Simulation summary

Heusler MnFe2Al, lead substituting for aluminum, on 1 of 8 sublattice sites by PBEsol+DMFT (remark: not the ground state) → largest paramagnetic-state d-shell local moment at long times 2.499 μ_B, largest instantaneous d-shell moment m_inst 2.910 μ_B
La2Sc4Ge3O2 (I4/mmm) by r2SCAN → DOS near EF (about ±0.4 eV) 0.556 states/eV per atom
InAl4As3Sb2 (C2) by PBEsol → formation energy from the elements -0.3 eV per atom
C49 TiSi2(110), d_slab = 13.6 Å by PET-OMat-S (machine-learned potential) → surface energy σ 1.8 J m⁻²
La2PtGa(010) (P21/m), d_slab = 6.5 Å by r2SCAN+SOC → work function φ 3.1 eV
Cr3C2 (Cmcm), (110) surface, 8.0 Å film by r2SCAN → surface energy σ 3.1 J m⁻²
ScAgTe2(11-20) (R3m), d_slab = 4.2 Å by HSE06 → E_vac − E_VBM 6.0 eV
ZrMo2Se4Te2 (Cm), two-dimensional crystal, 2-layer slab by r2SCAN+D3(BJ) → cleaving energy 0.4 J m⁻²
Zr3TiSeTe7 (P3m1), P substituting for Te (site 6 of 7), 1 in 21 by PBEsol → DOS near EF (about ±0.4 eV) 0.428 states/eV per atom
Co3Pt2Al, (110)-cut slab, ~8 Å slab cut parallel to {110} of the tetragonal parent structure, with Cu occupying the outermost Al sites by SOGGA → net magnetic moment μ 0.9 Bohr magnetons per atom
HfSn4S9Se (Cm), sheet, 2 layers by r2SCAN+D3(BJ)-ATM → E_vac − E_VBM 6.5 eV
Mg3La4Y(110) (P4/mmm), d_slab = 13.6 Å by MGGAC → work function φ 3.1 eV
MgLuAlO4(11-20) (R3m), d_slab = 8.4 Å by PBEsol → E_vac − E_VBM 5.4 eV
YNi4As2 (P42/mnm), neutral nickel on the arsenic site, supercell of 28 atoms by r2SCAN → DOS near EF (about ±0.4 eV) 0.819 states/eV per atom
Li3VOF5 (P1), neutral vacant lithium site (site 1 of 3), supercell of 30 atoms by DD-RSH-CAM → theoretical energy gap between occupied and unoccupied states 5.457 eV, total spin magnetic moment of the cell 2 μ_B, highest spin moment of any atom 0.868 μ_B
Mg7Sc (Fm-3m), hafnium substituting for scandium, on 1 of 8 sublattice sites by optPBE-vdW (remark: doubtful: it includes the strain energy of another functional's geometry) → substitution energy E_sub 0.7 eV
3R-AgInO2, iridium substituting for indium, on 1 of 7 sublattice sites by PET-OMat-S+D3(BJ) (machine-learned potential) → substitution energy E_sub 2.9 eV
Nb4VMn5 (P4/mmm) by PBEsol → DOS near EF (about ±0.2 eV) 0.357 states/eV per atom
Ir2RhNiAl4 (P4mm), neutral vacant aluminum site (next to 6 Al, 4 Ir and 4 Ni), pure-element reservoirs, 32-atom supercell by TM (remark: doubtful: it includes the strain energy of another functional's geometry) → E_f 2.6 eV
NaCl-type USb(001), d_slab = 18.3 Å by LDA → work function φ 4.2 eV
Mg2Pd3Cu3 (Pmmm), lithium substituting for copper (next to 4 Cu, 4 Mg and 4 Pd), on 1 of 12 sublattice sites by HSE06 → DOS near EF (about ±0.4 eV) 0.186 states/eV per atom
ordered Cs0.5K0.5TiO6I (C2) by r2SCAN+rVV10 (remark: doubtful: it includes the strain energy of another functional's geometry) → mixing energy relative to CsTiO6I and KTiO6I in the P312 structure 11.89 meV/atom
Sr2In3Bi2(110) (C2/m), d_slab = 9.5 Å by HSE12+SOC → DOS near EF (about ±0.2 eV) 0.351 states/eV per atom
Pt7Ag4 (C2/m) by HISS → theoretical E_gap 0.0 eV